Simulation summary

- interstitial H in amorphous In-Zn oxide (In:Zn = 1:2), mean over sites, Fermi level at the conduction band minimum, against ½H2: DD-PBE0 (remark: a learned potential made the glass; not checked against measurements; some of its traps are shallow in r2SCAN, and may ionise in a larger cell) E_form, charge state -1 0.60 eV, E_f (q = -1, hydride only at q = -1) 0.95 eV
- oxygen interstitial (O_i) in low-density amorphous InGaZnO4, density 5.24 g/cc, at a site where it rests at charge 0 as a peroxide ion, with O bonded to In at 2.18 Å, In at 2.21 Å, and O bonded to Ga at 1.96 Å, In at 2.22 Å, Fermi level at the conduction band minimum, against ½O2: r2SCAN meta-GGA (remark: a learned potential made the glass; not checked against measurements, and a related check on crystals missed; a single hole may be bound too weakly; one site in one model; a lower form of another sort isn't counted) E_form, charge state -1 -0.50 eV
- CH3C(CH2)C(CH2)(CH3)O adsorbed on Ru(0001): r2SCAN+rVV10//rev-vdW-DF2 (remark: the same calculation in rev-vdW-DF2 missed its lab check) ΔEf (vs. CH4(g), H2O(g), H2(g)) 4.30 eV
- CH3CCHCCH adsorbate on a Sc/Si-terminated ScSi(010) slab (bulk axes c < a < b): rev-vdW-DF2 (remark: this method missed its lab check) formation energy relative to CH4(g) and H2(g) 5.22 eV